Simulation summary

According to r2SCAN, Mn substituting for Ti (next to 5 N) in TiNbCN (P-6m2) (16.7% Mn) has a lattice constant a of 3.625 Å, a lattice constant c of 12.87 Å, a mean distance from the doped site to its 5 nearest neighbours of 2.054 Å and a change in volume per atom of -0.153 %.

At the PBE level, ZrTiSi2 (Pmn21) shows a lattice constant a of 3.728 Å, a lattice constant b of 6.767 Å, a lattice constant c of 5.183 Å, a density of 4.960 g/cm³, a mean distance to the nearest neighbour of 2.545 Å and a shortest distance between two atoms of 2.443 Å.

As measured, SiO2 (P42/mnm) has a = 4.18, c = 2.667 Å (stishovite). According to r2SCAN, stishovite (SiO₂) has a lattice constant a of 4.185 Å and a lattice constant c of 2.669 Å.

According to PBE, an atomically thin sheet of HfTaS₂Se₂ has a lattice constant a of 3.558 Å, a lattice constant b of 6.182 Å, a mean distance to the nearest neighbour of 2.541 Å, a height between the outermost atoms of 3.321 Å and a mean distance from Se to its 3 nearest neighbours of 2.644 Å.

According to PBE, rhombohedral Sc₂GaAlO₆ (R3) has a lattice constant a of 5.151 Å and a lattice constant c of 13.91 Å.

Measurements on ZnS (F-43m) find a = 5.409 Å (cubic). According to PBE, zinc-blende ZnS has a lattice constant a of 5.448 Å.

At the PBEsol level, monoclinic Ni₂GeSi (P2₁/m) shows a lattice constant a of 5.225 Å, a lattice constant b of 3.368 Å, a lattice constant c of 5.659 Å, a density of 7.272 g/cm³, a mean distance to the nearest neighbour of 2.290 Å and a β of the conventional cell of 90.11 °.

According to r2SCAN, phosphorus incorporated on the carbon sublattice (P_C) (site 5 of 6) in trigonal NbSiC₂ (P3m1) (substituted fraction x = 1/18) has a lattice constant a of 3.240 Å, a lattice constant c of 16.58 Å, a mean distance from the doped site to its 4 nearest neighbours of 2.233 Å and a change in volume per atom of 2.899 %.

According to r2SCAN, hydrogen incorporated on the oxygen sublattice (H_O) (5-fold site) in orthorhombic RbNa₂BO₃ (Pmmn) (8.33% H-doped) has a lattice constant a of 5.702 Å, a lattice constant b of 6.129 Å, a lattice constant c of 5.805 Å, a mean distance from the doped site to its nearest neighbour of 1.251 Å and a change in volume per atom of 6.779 %.

According to PBEsol, tetragonal CoAgAl₂ (P4/mmm) has a lattice constant a of 2.854 Å, a lattice constant c of 6.684 Å, a density of 6.733 g/cm³, a mean distance to the nearest neighbour of 2.540 Å and a shortest distance between two atoms of 2.451 Å.

At the PBEsol level, C substituting for N in ScN (I4/mmm) (under -1% of biaxial strain in the (001) plane, 1 in 16) shows a lattice constant a of 3.126 Å, a lattice constant c of 4.517 Å, a mean distance from the doped site to its 6 nearest neighbours of 2.243 Å and a change in volume per atom of 0.404 %.

According to PBEsol, a (110)-oriented film of NiPt (~8 Å slab cut parallel to the {100} planes of the cubic parent structure) has a lattice constant a of 3.575 Å, a lattice constant b of 3.788 Å, a mean distance to the nearest neighbour of 2.556 Å and a height between the outermost atoms of 5.622 Å.